Fe2 Si3 (P-4c2) (biaxially strained by +2.25% in the (001) plane) was studied in PET-OMAD-S (machine-learned potential), where its strain-induced change in total energy equals 14.27 meV atom⁻¹ and its average in-plane stress (tensile positive) equals 8.388 GPa. Within LDA, LaAsTe3 (P21/m) (+3% uniaxial strain along [100], other dimensions held) is found to have a strain-induced change in total energy of 9.124 meV atom⁻¹ and a uniaxial tensile stress (negative in compression) of 3.121 GPa. Within PET-MAD-S 1.6+D3(BJ) (machine-learned potential), a 2D sheet of Ga1 In3 Se4 (+4% equibiaxial in-plane strain) is found to have a strain-induced change in total energy of 23.44 meV atom⁻¹ and a mean in-plane stress (σ_xx + σ_yy)/2 (negative in compression) of 2.543 N/m. Hg3 S8 Zn5 (Pm) (uniaxially strained by +3% along [010]) was studied in Stillinger-Weber (force field), where its strain-induced change in total energy equals 5.306 meV atom⁻¹ and its uniaxial tensile stress (negative in compression) equals 2.651 GPa. Ni1 O1 (R-3m) (biaxially strained by +3% in the (11-20) plane, cell otherwise fixed) was studied in PET-OMat-S (machine-learned potential), where its strain-induced change in total energy equals 21.74 meV atom⁻¹ and its average in-plane stress (tensile positive) equals 11.59 GPa. Zn5Se2Te3 (R3m) (-1% biaxial strain in the (10-10) plane) was studied in Stillinger-Weber (force field), where its strain-induced change in total energy equals 1.862 meV atom⁻¹ and its average in-plane stress (tensile positive) equals -1.168 GPa. Co3InN (Pm-3m) (+1% uniaxial strain along [111]) was studied in SevenNet-l3i5 (machine-learned potential), where its strain-induced change in total energy equals 0.330 meV atom⁻¹ and its uniaxial tensile stress (negative in compression) equals 0.931 GPa. Within r²SCAN, Ge1 O8 Si2 Sn1 (C2) (biaxially strained by +2% in the (010) plane) is found to have a strain-induced change in total energy of 0.674 meV atom⁻¹ and an average in-plane stress (tensile positive) of 0.725 GPa. Within PET-OMat-S (machine-learned potential), hcp Ag (P63/mmc) (biaxially strained by -1.5% in the (0001) plane) is found to have a strain-induced change in total energy of 3.382 meV atom⁻¹ and an average in-plane stress (tensile positive) of -2.288 GPa. Within MACE-MPA-0 (machine-learned potential), Mg1 O4 Si1 Zn1 (Imma) (biaxially strained by +1.6% in the (001) plane, cell otherwise fixed) is found to have a strain-induced change in total energy of 5.242 meV atom⁻¹ and an average in-plane stress (tensile positive) of 4.973 GPa. In2AlGaMg2O8 (Pm) (+2% uniaxial strain along [001]) was studied in SevenNet-l3i5 (machine-learned potential), where its strain-induced change in total energy equals 2.405 meV atom⁻¹ and its uniaxial tensile stress (negative in compression) equals 3.278 GPa. La1 Na1 O6 Zr2 (Pmma) (biaxially strained by +1.2% in the (010) plane) was studied in CHGNet 0.3.0 (machine-learned potential), where its strain-induced change in total energy equals 3.065 meV atom⁻¹ and its average in-plane stress (tensile positive) equals 2.954 GPa. Within PET-OMat-S (machine-learned potential), orthorhombic MgSiN2 (Pna21) (+2% uniaxial strain along [100]) is found to have a strain-induced change in total energy of 3.333 meV atom⁻¹ and a uniaxial tensile stress (negative in compression) of 4.999 GPa. Within LDA, B1 ScN (biaxially strained by +3% in the (111) plane) is found to have a strain-induced change in total energy of 29.08 meV atom⁻¹ and an average in-plane stress (tensile positive) of 13.97 GPa. Within GGA-PBE, Si7 Sn1 (Pm) (biaxially strained by +1.5% in the (100) plane, cell otherwise fixed) is found to have a strain-induced change in total energy of 6.048 meV atom⁻¹ and an average in-plane stress (tensile positive) of 2.830 GPa. Within GGA-PBEsol, α-Si3N4 (P31c) (strained +3.6% in shear between [0001] and [1-100]) is found to have a strain-induced change in total energy of 5.170 meV atom⁻¹ and a shear component of the stress tensor of 4.326 GPa. Within SevenNet-l3i5 (machine-learned potential), L12 TiZn3 (Pm-3m) (uniaxially strained by +1% along [110]) is found to have a strain-induced change in total energy of 0.464 meV atom⁻¹ and a uniaxial tensile stress (negative in compression) of 0.974 GPa. Ta1 W1 (Cmmm) (uniaxially strained by +1.5% along [100]) was studied in EAM (force field), where its strain-induced change in total energy equals 2.612 meV atom⁻¹ and its uniaxial tensile stress (negative in compression) equals 3.308 GPa. Br6 Co1 Mn1 Tl2 (P-3m1) (biaxially strained by +1.5% in the (0001) plane) was studied in PET-OMat-S (machine-learned potential), where its strain-induced change in total energy equals 1.220 meV atom⁻¹ and its average in-plane stress (tensile positive) equals 0.400 GPa. Within GGA-PBE, InGa6Sb7 (R3m) (+1% uniaxial strain along [11-20]) is found to have a strain-induced change in total energy of 0.543 meV atom⁻¹ and a uniaxial tensile stress (negative in compression) of 0.599 GPa. W2Ta3 (Fmmm) (-3% uniaxial strain along [100]) was studied in EAM (force field), where its strain-induced change in total energy equals 10.12 meV atom⁻¹ and its uniaxial tensile stress (negative in compression) equals -6.274 GPa. Within GGA-PBEsol, Au1 Bi2 Cu1 S4 (Pm) (biaxially strained by +0.75% in the (001) plane) is found to have a strain-induced change in total energy of 0.767 meV atom⁻¹ and an average in-plane stress (tensile positive) of 0.787 GPa. Within SevenNet-0 (machine-learned potential), Ni1 Si4 Ti1 (R-3m) (uniaxially strained by -1.5% along [1-100]) is found to have a strain-induced change in total energy of 0.707 meV atom⁻¹ and a uniaxial tensile stress (negative in compression) of -0.985 GPa. α-Li3N (uniaxially strained by -1% along [0001]) was studied in r²SCAN, where its strain-induced change in total energy equals 0.623 meV atom⁻¹ and its uniaxial tensile stress (negative in compression) equals -1.571 GPa.